Computed values

Compound & Space group & Case & Functional & Result \\
\hline
ordered ZnGeAs$_{0.5}$P$_{1.5}$ & #5 & (100) face & r²SCAN & surface energy 0.91 J/m² \\
Tm$_{2}$CaO$_{4}$ & #227 & temperature: 600, mass of: Ca, mass: 167.0 & Boltzmann equation in r²SCAN, with Ca's mass set to 167 & mean lattice thermal conductivity at 600 K by the Boltzmann equation in r2SCAN, with one element's mass changed 6.84 W/(m K); lattice thermal conductivity in its best direction at 600 K by the Boltzmann equation in r2SCAN, with one element's mass changed 6.84 W/(m K); lattice thermal conductivity in its worst direction at 600 K by the Boltzmann equation in r2SCAN, with one element's mass changed 6.84 W/(m K); ratio of the best direction's lattice thermal conductivity to the worst's at 600 K by the Boltzmann equation in r2SCAN, with one element's mass changed 1.00; mean lattice thermal conductivity with one isotope of each element at 600 K by the Boltzmann equation in r2SCAN, with one element's mass changed 6.89 W/(m K); mean width of the phonons, as a share of their frequency, at 600 K by the Boltzmann equation in r2SCAN, with one element's mass changed 3.64 % \\
Sn$_{2}$Mg$_{5}$ & #136 & - & r²SCAN+rVV10, with independent particles & film's extinction coefficient k at 193 nm 1.78; film's refractive index n at 193 nm 0.31 \\
ordered InAs$_{0.25}$P$_{0.75}$ & #121 & - & HSE & theoretical least direct gap 1.16 eV \\
SnAg$_{2}$CaS$_{4}$ & #111 & - & derived from AMSET without the carriers' screening of phonons (r²SCAN's bands fitted to HSE06's, with spin-orbit coupling), and from the phonons' Boltzmann equation (r²SCAN) & peak figure of merit with electrons at 600 K for the lattice scaled from 300 K 0.45 \\
InCdAgSe$_{3}$ & #8 & - & HSE & theoretical least direct gap 0.74 eV; theoretical band gap with spin-orbit coupling 0.71 eV \\
BiLiSi$_{2}$O$_{6}$ & #15 & (100) face & r²SCAN & surface energy 0.61 J/m² \\
MoNbC & #43 & - & r²SCAN+rVV10 & density 8.51 g/cm³; energy above competing phases 85 meV/atom; cohesive energy 7.21 eV/atom; states at Fermi level 0.45 per eV per atom \\